First-principles data

With DFT-LDA, we obtain for HfCo4Zn2Ge (space group P4/mmm) (on the lattice of HfRu4Zn2Ge) a computed band gap of 0.00 eV.